Crystal; Case; Theory; Remark; Result
vacuum-separated Hf0.5Zr0.5O2 (101) slab containing 8 cation planes and constructed from the non-centrosymmetric orthorhombic structure (space group Pca2_1); polarization along the c axis, alternating Hf/Zr layers, NH2⁻ added to the positive side and H⁺ to the negative side, 1 of each per 37 Å² surface cell; r2SCAN+rVV10; not checked against measurements; "cation interlayer distance d_1,2, counted from the positive polar face 1.655 Å; cation interlayer distance d_2,3, counted from the positive polar face 1.861 Å; cation interlayer distance d_3,4, counted from the positive polar face 1.827 Å; cation interlayer distance d_4,5, counted from the positive polar face 1.819 Å; cation interlayer distance d_5,6, counted from the positive polar face 1.787 Å; cation interlayer distance d_6,7, counted from the positive polar face 1.908 Å"
a free-standing (100) film of 8 cation layers cut from tetragonal (P42/nmc) ZrO2; indexed on a 3.6 × 3.6 × 5.2 Å cell, with 1 × (O replaced by NH) on each face per 37 Å² cell; r2SCAN+rVV10; "not checked against measurements; it may have no barrier to the lower form; only metastable"; "mean interplanar spacing of cation planes 1 and 2 over both film surfaces, indexed from each surface inwards 1.512 Å; mean interplanar spacing of cation planes 2 and 3 over both film surfaces, indexed from each surface inwards 1.897 Å; mean interplanar spacing of cation planes 3 and 4 over both film surfaces, indexed from each surface inwards 1.796 Å; mean interplanar spacing of cation planes 4 and 5 over both film surfaces, indexed from each surface inwards 1.790 Å"